* Fm-3m ScSb(100) on I4/mmm Ba4Sb2O(001): r²SCAN+rVV10 shortest distance across 3.16 Å, interface dipole 1.31 eV
* face-centered cubic Ag (100)/cubic BP (100) interface: r²SCAN+rVV10 shortest distance across 2.37 Å, interface dipole -1.11 eV
* face-centered cubic Pt (110)/orthorhombic perovskite YScO3 (100) interface: r²SCAN+rVV10 shortest distance across 2.01 Å, interface dipole 1.10 eV
* hexagonal WC (11-20)/cubic C (111) interface, fit 2: r²SCAN+rVV10 shortest distance across 1.62 Å